r2SCAN+rVV10 predicts that iPrOH adsorbed on amorphous Si3N4 with 4.3 NH2 and 4.3 NH per nm² (coverage 0.86 per nm², intact) (remark: not checked against measurements; one small patch, and a learned potential made the glass; the surface is metastable, as it has a lower form) has an adsorption energy E_ads (negative = exothermic) of -0.87 eV.

ωB97M-V//r2SCAN+rVV10 gives adsorbed GeH4 on the Si0.5Ge0.5(100)-2×1 surface with singly H-terminated dimers (one H per dimer atom) (coverage 0.82 per nm², intact) (remark: not checked against measurements; one random arrangement of the alloy) an adsorption energy E_ads (negative = exothermic) of -0.28 eV.

RPBE-D3//r2SCAN+rVV10 gives Al(NMe2)3 adsorbed on amorphous Al2O3 with 7.2 OH per nm² (coverage 0.90 per nm², intact) (remark: not checked against measurements; one small patch, and a learned potential made the glass; counts from the monomer, though the vapour can be largely dimers; the surface is metastable, as it has a lower form; at best metastable, as a reacted form is lower in r2SCAN+rVV10; a bond of the surface opens) an adsorption energy E_ads (negative = exothermic) of -2.15 eV.

r2SCAN+rVV10 predicts that NEt3 adsorbed on amorphous SiO2 with 4.1 F per nm² (coverage 0.69 per nm², intact) (remark: not checked against measurements; one small patch, and a learned potential made the glass; the surface is metastable, as it has a lower form) has an adsorption energy E_ads (negative = exothermic) of -0.62 eV.

ωB97M-V//r2SCAN+rVV10 predicts that BF3 adsorbed on F-terminated Si(100)-(2×1) with one F per dimer atom (coverage 0.85 per nm², intact) (remark: not checked against measurements) has an adsorption energy E_ads (negative = exothermic) of -0.43 eV.

rev-vdW-DF2 predicts that adsorbed CH4 on ε-TaN(10-11) (N termination) (remark: this method missed its lab check) has an E_ads (negative if bound) of -0.44 eV.

rev-vdW-DF2//r2SCAN+rVV10 gives iPrOH adsorbed on fluorinated rutile TiO2(110), with 5.2 terminal F and 5.2 bridging F per nm² (coverage 0.87 per nm², intact) (remark: not checked against measurements; depends on the slab's thickness; the surface is metastable, as it has a lower form) an adsorption energy E_ads (negative = exothermic) of -0.55 eV.

HSE06-D3//r2SCAN+rVV10 predicts that ZnEt2 adsorbed on bare monoclinic HfO2(001) (coverage 0.95 per nm², intact) (remark: not checked against measurements; the surface is metastable, as it has a lower form) has an adsorption energy E_ads (negative = exothermic) of -1.97 eV.

RPBE//rev-vdW-DF2 gives HCOOH/Ru(0001) with 1.9 EtCp nm⁻² preadsorbed (1.59 nm² cell) (remark: the same calculation in rev-vdW-DF2 missed its lab check on clean surfaces) an E_ads (negative if bound) of 0.10 eV.

r2SCAN+rVV10 gives SiMe3(NMe2) adsorbed on hydroxylated bixbyite In2O3(111), with 3.4 bridging OH per nm² (coverage 0.56 per nm², intact) (remark: not checked against measurements) an adsorption energy E_ads (negative = exothermic) of -1.02 eV.

RPBE-D3//r2SCAN+rVV10 gives HCl on AlN(0001) with 0.75 F per top Al atom (coverage 1.00 per nm², intact) (remark: not checked against measurements; the slab has an unscreened polarization field; at best metastable, as a reacted form is lower in r2SCAN+rVV10; a bond of the surface opens) an adsorption energy E_ads (negative = exothermic) of -0.92 eV.

r2SCAN+rVV10 predicts that GaMe3 adsorbed on GaN(0001), with OH on three in four of the top Ga atoms and H2O on the rest (coverage 0.95 per nm², intact) (remark: not checked against measurements; the slab has an unscreened polarization field; the surface is metastable, as it has a lower form; a bond of the surface opens) has an adsorption energy E_ads (negative = exothermic) of -0.87 eV.

ωB97M-V//r2SCAN+rVV10 predicts that CH2F2 adsorbed on bare monoclinic ZrO2(-111) (coverage 0.75 per nm², intact) (remark: not checked against measurements) has an adsorption energy E_ads (negative = exothermic) of -0.85 eV.

rev-vdW-DF2 gives C2H4 adsorbed on Mo(321) (remark: this method missed its lab check) an E_ads (negative if bound) of -1.82 eV and a formation energy relative to CH4(g) and H2(g) of 0.54 eV.

HSE06-D3//r2SCAN+rVV10 gives PH3 adsorbate on the (110) face of fluorinated rutile SnO2, 4.7 terminal F/nm² and 4.7 bridging F/nm² (coverage 0.78 per nm², intact) (remark: not checked against measurements; depends on the slab's thickness; at best metastable, as a reacted form is lower in r2SCAN+rVV10) an adsorption energy E_ads (negative = exothermic) of -0.39 eV.

r2SCAN+rVV10//rev-vdW-DF2 predicts that RhH(CO)4/Rh(111) (remark: the same calculation in rev-vdW-DF2 missed its lab check; a bond is so stretched that an adsorbate may be little more than its pieces; some starts fell apart, so it may be short-lived; the slab's lower magnetic state isn't used) has an E_ads (negative if bound) of -4.40 eV and a reaction energy to form it from solid rhodium and gaseous CH4, H2O and H2 of 5.43 eV.